Computed values

NbMo in P4/nmm, (100) surface, 6.8 Å film / r²SCAN+SOC / vacuum work function 4.6 eV
Ti5Se4 in I4/m, La substituting for Ti (7-fold site), 20% La / r²SCAN+SOC / average DOS within approximately ±0.4 eV of the Fermi level 0.883 states/eV per atom
indium vanadate in Cmcm, #63, point defect Al_{V}, substituted fraction x = 1/6 / PBEsol (remark: doubtful: two programs disagree under PBEsol) / substitutional energy 4.2 eV
AgCu3Al6 in P3m1, #156 / r2SCAN / average DOS within approximately ±0.4 eV of the Fermi level 0.241 states/eV per atom
VIr2Te4Se2 in Cm, #8 / SevenNet-0 (machine-learned potential) / G_VRH 17.03 GPa / aggregate Young's modulus Y (VRH) 46.28 GPa / highest Gamma-point phonon wavenumber of the calculated cell 208.6 cm⁻¹ / ΔH_mix relative to VIr2Te6 (C2/m) and VIr2Se6 (C2/m) 12.35 meV/atom / ν (Hill average) 0.359 / polycrystalline longitudinal elastic wave velocity v_l 2.997 km/s
MgHgO2(001) slab in C2/c, #15, film 8.0 angstroms in thickness / HISS / VBM depth below vacuum 7.1 eV
ThOsSi3 in I4mm, (100) surface, 10.5 Å film / r2SCAN / γ_surf 1.6 J/m²
Cu2ZnGeS2Se2 in Fmm2, #42, point defect V_{Ge}^{×}, pure-element reservoirs, 32-atom supercell / LDA (remark: doubtful: it includes the strain energy of another functional's geometry) / ΔE_f 2.9 eV
HfZrMnSi2 in C2/m, #12 / r2SCAN / V/N 16 Å^3/atom
K3Au3As2 in R-3m, #166, point defect V_{K}^{×} (18-fold site), pure-element reservoirs, 32-atom supercell / PBEsol / ΔE_f 1.9 eV
Li4Si2Se5S in Cm, #8 / r2SCAN / transverse wave speed c_T in a polycrystalline solid 2.174 km/s / Debye characteristic temperature from elastic data 256.2 K
Be2ZnTe3 in Cc, #9 / r²SCAN+rVV10 / V/N 24 Å^3/atom
Ru3B(110) slab in Cmcm, #63, film 10.6 angstroms in thickness / r²SCAN+D3(BJ)-ATM+SOC (remark: doubtful: it includes the strain energy of another functional's geometry) / γ_surf 3.8 J/m²
lithium sulfide(11-20) slab in P63/mmc, #194, film 7.8 angstroms in thickness / HSE06@PBE / VBM depth below vacuum 5.8 eV
Rh2O3(II)-type indium oxide(010) slab, film 5.5 angstroms in thickness / PBEsol / VBM depth below vacuum 6.3 eV [expt.: In2O3 (Ia-3): ionisation energy = 8.15 eV]
YScAsTe(11-20) slab in R3m, #160, film 4.0 angstroms in thickness / HSE06 / vacuum work function 3.8 eV
manganese aluminum(100) slab in Pmma, #51, film 14.9 angstroms in thickness / HSE06 / net magnetization 1.7 μB per atom
Ti2RhPdGa2 in P-6m2, neutral Ga vacancy (next to 3 Pd, 2 Rh and 6 Ti), 36-atom cell, from the pure elements / PET-OMat-S (machine-learned potential) / ΔE_f 1.9 eV
MnFe5CoGe in Pm, #6 / HISS / average DOS within approximately ±0.4 eV of the Fermi level 0.254 states/eV per atom / spin polarisation of the electronic states near the Fermi level -21.05 % / largest local spin magnetic moment μ_spin 3.952 μ_B
Y2Ir3Ga in P63/mmc, neutral Ir vacancy, 36-atom cell / r2SCAN / average outward relaxation of the first-neighbor shell around the defect 0.005 Å / maximum change in position of a host atom 0.056 Å
chromium gallium carbide MAX phase in P63/mmc, #194, point defect Fe_{Ga}, substituted fraction x = 1/8 / PBEsol / average DOS within approximately ±0.4 eV of the Fermi level 0.857 states/eV per atom / spin polarisation of the electronic states near the Fermi level -1.90 % / total magnetization of the cell 3.493 μ_B / largest local spin magnetic moment μ_spin 2.651 μ_B
TaWCo4 in P-3m1 / PBEsol / V/N 12 Å^3/atom
W2MoN3 in P-6m2, #187, point defect B_{N} (next to 6 W), substituted fraction x = 1/12 / PBEsol / average DOS within approximately ±0.4 eV of the Fermi level 0.474 states/eV per atom
LiSnBr3 in P-1, #2, point defect Se_{Br} (next to 1 Li), substituted fraction x = 1/18 / LDA / total magnetization of the cell 0.998 μ_B / largest local spin magnetic moment μ_spin 0.289 μ_B